Simulation summary

Task: estimate the RPBE//r²SCAN+rVV10 result for the reaction PH3(g) → PH2* + H* (dissociative adsorption; PH2 goes to the Ga atom and H to the Bi atom) at two bonded surface atoms (bare Ga and bare Bi) on GaAs(110) clean surface (1.35 nm² cell) (remark: r2SCAN+rVV10 missed its lab check on barriers; a higher saddle may lie on the way).
Answer: forward reaction barrier from the adsorbed state 1.49 eV, TS energy vs. separated reactants 1.35 eV and reverse activation barrier E$_{a}$(rev) 0.67 eV

Q: What does DFT (r2SCAN) give for an In atom (bonded to 6 O; 3.47 Å from the defect) at an O vacancy holding two H (charge 0; as two H on metals; the missing O was bonded to 3 In; nearest metals In at 2.0 Å, In at 2.3 Å, In at 2.5 Å, Zn at 2.9 Å and In at 3.4 Å) in a-InZnO (In:Zn = 5:1) (remark: such values missed their lab check, which had only other elements; a learned potential made the glass)?
A: The ¹¹⁵In C_Q is 184 MHz and the EFG asymmetry parameter η is 0.12.